DFT results

Crystal & Space group & Method & Remark & Mixing enthalpy with respect to Fd-3m CdIn$_2$O$_4$ and Fd-3m CdAl$_2$O$_4$ [meV per atom] \\
\hline
rhombohedral Cd$_2$Al$_3$InO$_8$ & R-3m & PBEsol+D3 & doubtful: it includes the strain energy of another functional's geometry & 16.42 \\